With PBE, we obtain for a neutral Al antisite on the In site (site 3 of 3) in rhombohedral In3AlN4 [R3m, #160] (32-atom supercell, elemental reference states) a formation energy of -2.72 eV.
Calculations on neutral interstitial O in monoclinic Mg7ZnO8 [C2/m, #12] (32-atom supercell, elemental reference states) with MACE-MPA-0 (machine-learned potential) yield a formation energy of 2.22 eV.